Simulation summary

Na2AgI2Cl (Immm) by HSE06 -> calculated bandgap 3.12 eV